Within LDA on r2SCAN+rVV10 geometries, a free-standing (011) film of 8 cation layers cut from polar orthorhombic (Pca21) Hf0.5Zr0.5O2 (polar axis c, Hf and Zr in alternate planes, with 1 H2O taken up on each face per 37 Å² cell) (remark: not checked against measurements; includes the effect of the field from its faces' net charge; it may have no barrier to the lower form; only metastable) is found to have an excess energy per surface area (mean of both faces, relative to the crystal and free H2O at 0 K) of 0.962 J/m² and an energy relative to the bulk monoclinic (P21/c) phase and free H2O at 0 K of 324.6 meV per cation.

Within r2SCAN+rVV10, a free-standing (001) slab of polar orthorhombic (Pca21) HfO2 with 2 cation layers (polar direction c, per 26 Å² cell the positive surface gains 1 F⁻ and the negative has 1 O exchanged for 1 F, face signs follow the as-cut polarization) (remark: not checked against measurements; the film left that phase as it relaxed, and what it became depends on the search) is found to have an excess energy per surface area (mean of both faces, relative to the crystal and free HF and H2O at 0 K) of 1.140 J/m², an energy relative to the bulk monoclinic (P21/c) phase and free HF and H2O at 0 K of 976.9 meV per cation and a vacuum level at the polarization's positive face minus that at its negative face of 0.99 eV.